* gaseous ScCl3(NH3)⁻, doublet, anion of: amminetrichloroscandium: ωB97X-D3(BJ) largest Cl–Sc–N bond angle 146 deg